1. a Ga vacancy with added 2 H near the interface of SiO2 on the polar faces of GaN, 3.3 Å into the GaN from interface 1, the Ga face, (0001), of GaN against SiO2: HSE06 (remark: one site in one model; the defect moves or rebonds away from this site; a broken-symmetry spin state; not checked against measurements) binding energy (positive if bound) relative to 2 separate atoms of interstitial H 4.8 Å into the GaN (Fermi level at the VBM of GaN) 1.60 eV